DFT results

Calculations on a regular Ga-O bond near the interface of amorphous SiO2 on β-Ga2O3(-201) (0.0 Å into the β-Ga2O3 from interface 1, total charge 0, reaction: Ga-O + HF → Ga-F + H-O) with r²SCAN+rVV10 + transition-state theory with a kT/h prefactor (remark: one path at one site in one model; a route with other bond changes is lower; may include a change elsewhere in the stack; not checked against measurements) yield a log10(k_forward [s⁻¹]), ZPE included, at 125 °C of 0.2, a log10(k_forward [s⁻¹]), ZPE included, at 400 °C of 5.6, a log10 k_−1 (k_−1 in s⁻¹, reverse step, ZPE-corrected) at 125 °C of 1.8 and a log10 k_−1 (k_−1 in s⁻¹, reverse step, ZPE-corrected) at 400 °C of 6.6.